Computed values

BLYP gives copper replacing silver in cubic Ag₃NaS₂ (space group Fd3̄m) (1 out of 12) (remark: doubtful: it includes the strain energy of another functional's geometry) a substitution energy E_sub of -0.2 eV.

GGA-PBEsol predicts that manganese replacing hafnium in tetragonal AlHf₂Ge₄ (space group P4̄m2) (1 out of 8) has a substitution energy E_sub of 2.4 eV.

GGA-PBEsol predicts that hafnium replacing tantalum in monoclinic Nb₄Ta₂Si₅ (space group C2/c) (1 out of 8) has a substitution energy E_sub of 0.0 eV.

DFT-LDA gives gold replacing zinc in orthorhombic AlInZnZr (space group Pmmm) (1 out of 8) (remark: doubtful: it includes the strain energy of another functional's geometry) a substitution energy E_sub of -0.4 eV.

r²SCAN predicts that lanthanum replacing yttrium in orthorhombic Ga₄PdRh₃Y₂ (space group C222) (1 out of 6) has a substitution energy E_sub of 0.0 eV.

SG4 predicts that tin replacing aluminum (5-fold site) in orthorhombic Al₃In₅Ba₂ (space group C222) (1 out of 9) (remark: doubtful: it includes the strain energy of another functional's geometry) has a substitution energy E_sub of -0.2 eV.

vdW-DF-cx predicts that antimony replacing scandium in tetragonal ZrScN₂ (space group P4/mmm) (1 out of 8) (remark: doubtful: it includes the strain energy of another functional's geometry) has a substitution energy E_sub of 7.1 eV.

HSE gives lead replacing gold in rhombohedral Au₃K₃As₂ (space group R3̄m) (1 out of 12) (remark: doubtful: it includes the strain energy of another functional's geometry) a substitution energy E_sub of 2.1 eV.

GGA-PBEsol gives tellurium replacing tantalum in double perovskite TaAlSr₂O₆ (1 out of 4) a substitution energy E_sub of 8.1 eV.

BLYP gives Li substituting for Na in CsNa2As (space group Pmmn) (1 in 16) (remark: doubtful: it includes the strain energy of another functional's geometry) a substitution energy E_sub of -0.2 eV.

MACE-MPA-0 (machine-learned potential) predicts that hafnium replacing titanium (5-fold site) in tetragonal Ti₂Ge (space group P4/nmm) (1 out of 16) has a substitution energy E_sub of -0.1 eV.

r²SCAN predicts that vanadium replacing molybdenum in monoclinic MoSrO₄ (space group P2₁/c) (1 out of 4) has a substitution energy E_sub of 1.0 eV.

PET-OMAD-S (machine-learned potential) gives bismuth replacing ruthenium in tetragonal Al₃Ru₂ (space group I4/mmm) (1 out of 10) a substitution energy E_sub of 3.8 eV.

PET-OMat-S (machine-learned potential) predicts that bromine replacing chlorine in rhombohedral AuRb₂Cl (space group R3̄m) (1 out of 7) has a substitution energy E_sub of 0.4 eV.

MACE-MPA-0 (machine-learned potential) gives lead replacing titanium in L12 Pt₃Ti (space group Pm3̄m) (1 out of 8) a substitution energy E_sub of 3.1 eV.

vdW-DF-cx gives sulfur replacing oxygen (site 2 of 3) in orthorhombic Hf₂Sr₃O₇ (space group Ccce) (1 out of 14) (remark: doubtful: it includes the strain energy of another functional's geometry) a substitution energy E_sub of 2.4 eV.